Simulation summary

We ran LDA on a sheet of InBi2Se4 (space group R-3m) (2 layers) and found that its WF is 5.0 eV. We ran PBEsol on Nb7Ru(100) surface (space group I4/mmm) (slab thickness = 6.9 Å) and found that its WF is 4.6 eV.